Simulation summary

Within MPB, on r²SCAN with the gap of HSE06, Ta₁₂MoO₃₃ (space group C2) is found to have a minimum center-to-center spacing of two waveguides at a wavelength of 633 nm of 988 nm. Within perturbation theory (r²SCAN), In₂Te₂S (space group Cc) is found to have an electronic relative permittivity ε_el provided to AMSET of 7.5. PtSi₃P₂ (space group P1) was studied in r2SCAN, where its compression modulus equals 134 GPa. Mg₆GaGe₂ (space group Immm) was studied in PBEsol, where its V/N equals 21.8 Å3/atom. Mg₃BiSb (space group P3m1) was studied in HSE06, where its calculated E_g^dir equals 1.03 eV. Sr₃Nb₂O₈ (space group R3̄m) was studied in r2SCAN, where its V/N equals 15.7 Å3/atom. Within r²SCAN+rVV10, the (001) surface of SnGeTe2 (space group Pm) is found to have a γ_surf of 0.35 J/m2. a (121)-oriented brookite titanium dioxide surface (space group Pbca) was studied in r2SCAN, where its γ_surf equals 0.98 J/m2. In experiments on TiO2 (brookite, Pbca), the mean surface energy is 1 J/m² (calorimetry). a (010)-oriented TiTa₂O₆ surface (space group P1̄) was studied in r2SCAN, where its γ_surf equals 1.34 J/m2. IrGa₂ (space group Cmcm) was studied in r²SCAN+rVV10, where its magnetic moment equals 0.00 μB per atom. Within r²SCAN0, Sr₂Al₆O₁₁ (space group Pnnm) is found to have a calculated E_g^dir of 7.18 eV, a density ρ of 3.85 g cm⁻³ and a decomposition energy (negative if stable) of -4 meV/atom. cristobalite-type boron arsenate was studied in DD-r²SCANH with spin-orbit coupling, where its smallest vertical gap relative to the band gap E_g, both from DD-r2SCANH equals 0.38 eV.